Computed values

1. ordered Zr₀.₅Ti₀.₅Cu (space group P4/mmm, #123): DFT-r2SCAN average QTAIM atomic volume of Zr 16.1 Å3, average QTAIM atomic volume of Ti 10.9 Å3, average QTAIM atomic volume of Cu 18.1 Å3
2. Fe₃HfB₂ (space group P6/mmm, #191): DFT-r2SCAN average QTAIM atomic volume of Hf 12.4 Å3, average QTAIM atomic volume of Fe 10.8 Å3, average QTAIM atomic volume of B 9.1 Å3
3. Gd₂Ba₃O₅Br₂ (space group I4/mmm, #139): DFT-r2SCAN average QTAIM atomic volume of Ba 25.8 Å3, average QTAIM atomic volume of Gd 14.6 Å3, average QTAIM atomic volume of O 16.3 Å3, average QTAIM atomic volume of Br 36.6 Å3
4. C₁₃H₁₀BrNO₂ (space group P-1, #2): r2SCAN+rVV10 average QTAIM atomic volume of C 9.0 Å3, average QTAIM atomic volume of H 6.3 Å3, average QTAIM atomic volume of O 16.1 Å3, average QTAIM atomic volume of N 22.9 Å3, average QTAIM atomic volume of Br 34.5 Å3
5. SrPd2In (space group R-3m): DFT-r2SCAN average QTAIM atomic volume of Sr 20.5 Å3, average QTAIM atomic volume of Pd 25.8 Å3, average QTAIM atomic volume of In 23.8 Å3
6. Sc3InN2 (space group P63/mmc): DFT-r2SCAN average QTAIM atomic volume of Sc 10.2 Å3, average QTAIM atomic volume of In 30.9 Å3, average QTAIM atomic volume of N 14.7 Å3
7. LaFe2Al5 (space group Immm): DFT-r2SCAN average QTAIM atomic volume of La 22.8 Å3, average QTAIM atomic volume of Fe 27.8 Å3, average QTAIM atomic volume of Al 12.5 Å3
8. InSc₆S₃ (space group P2₁/m, #11): DFT-r2SCAN average QTAIM atomic volume of Sc 15.1 Å3, average QTAIM atomic volume of In 39.2 Å3, average QTAIM atomic volume of S 25.6 Å3
9. InCo₃Ti₂ (space group P4/mmm, #123): DFT-r2SCAN average QTAIM atomic volume of Ti 9.7 Å3, average QTAIM atomic volume of Co 15.6 Å3, average QTAIM atomic volume of In 17.6 Å3
10. C₁₁H₁₃N₅O₆ (space group P-1, #2): r2SCAN+rVV10 average QTAIM atomic volume of C 9.6 Å3, average QTAIM atomic volume of H 5.1 Å3, average QTAIM atomic volume of O 16.6 Å3, average QTAIM atomic volume of N 10.2 Å3
11. Ca₄NH₅ (space group Immm, #71): DFT-r2SCAN average QTAIM atomic volume of Ca 14.0 Å3, average QTAIM atomic volume of N 20.1 Å3, average QTAIM atomic volume of H 14.8 Å3
12. Hf₂AgNa₃Se₆ (space group C2/m, #12): DFT-r2SCAN average QTAIM atomic volume of Na 9.5 Å3, average QTAIM atomic volume of Ag 20.0 Å3, average QTAIM atomic volume of Hf 13.4 Å3, average QTAIM atomic volume of Se 34.2 Å3
13. Ba6Pd2TlBr3 (space group C2/m): r2SCAN+rVV10 average QTAIM atomic volume of Ba 31.4 Å3, average QTAIM atomic volume of Pd 42.0 Å3, average QTAIM atomic volume of Tl 54.3 Å3, average QTAIM atomic volume of Br 43.7 Å3
14. Sn₈Ag₃Ba₃ (space group C2/m, #12): DFT-r2SCAN average QTAIM atomic volume of Ba 27.6 Å3, average QTAIM atomic volume of Ag 24.8 Å3, average QTAIM atomic volume of Sn 30.6 Å3
15. Sc₃NaCs₂F₁₂ (space group R-3m, #166): DFT-r2SCAN average QTAIM atomic volume of Cs 41.8 Å3, average QTAIM atomic volume of Na 8.2 Å3, average QTAIM atomic volume of Sc 8.0 Å3, average QTAIM atomic volume of F 17.2 Å3
16. Au₂PdBa₈N (space group Cmmm, #65): DFT-r2SCAN average QTAIM atomic volume of Ba 42.9 Å3, average QTAIM atomic volume of Pd 50.7 Å3, average QTAIM atomic volume of Au 50.1 Å3, average QTAIM atomic volume of N 22.3 Å3
17. Pd₈AsS₂ (space group C2/m, #12): DFT-r2SCAN average QTAIM atomic volume of Pd 15.6 Å3, average QTAIM atomic volume of As 14.5 Å3, average QTAIM atomic volume of S 14.2 Å3
18. V2RhAu (space group P4/mmm): DFT-r2SCAN average QTAIM atomic volume of V 10.5 Å3, average QTAIM atomic volume of Rh 17.3 Å3, average QTAIM atomic volume of Au 19.5 Å3
19. PuCdPb₂O₆ (space group C2/m, #12): r2SCAN+U average QTAIM atomic volume of Pb 22.2 Å3, average QTAIM atomic volume of Cd 14.8 Å3, average QTAIM atomic volume of Pu 13.9 Å3, average QTAIM atomic volume of O 13.8 Å3
20. CuAg₃S₂ (space group P1, #1): DFT-r2SCAN average QTAIM atomic volume of Ag 21.3 Å3, average QTAIM atomic volume of Cu 16.6 Å3, average QTAIM atomic volume of S 22.4 Å3
21. SrAg₂Cs₂Br₆ (space group C2/m, #12): r2SCAN+rVV10 average QTAIM atomic volume of Cs 41.7 Å3, average QTAIM atomic volume of Ag 23.9 Å3, average QTAIM atomic volume of Sr 19.2 Å3, average QTAIM atomic volume of Br 41.9 Å3
22. InZr₂HfB (space group P4/mmm, #123): DFT-r2SCAN average QTAIM atomic volume of Hf 17.2 Å3, average QTAIM atomic volume of Zr 16.4 Å3, average QTAIM atomic volume of In 32.5 Å3, average QTAIM atomic volume of B 16.9 Å3
23. TlCuScCl6 (space group C2): r2SCAN+U+rVV10 average QTAIM atomic volume of Tl 31.8 Å3, average QTAIM atomic volume of Cu 10.9 Å3, average QTAIM atomic volume of Sc 9.7 Å3, average QTAIM atomic volume of Cl 30.9 Å3
24. RhNiLaSi₂ (space group I-4m2, #119): DFT-r2SCAN average QTAIM atomic volume of La 20.1 Å3, average QTAIM atomic volume of Ni 13.9 Å3, average QTAIM atomic volume of Rh 19.4 Å3, average QTAIM atomic volume of Si 15.9 Å3